DFT results

Within PBE, cubic CuRh$_3$ (Pm$\bar{3}$m) is found to have a formation energy of 0.1 eV per atom.